| Compound | Symmetry | Functional | E_form [eV atom⁻¹] |
|---|---|---|---|
| SrCa2GeSe2S2 | Cm | r2SCAN+rVV10 | -1.83 |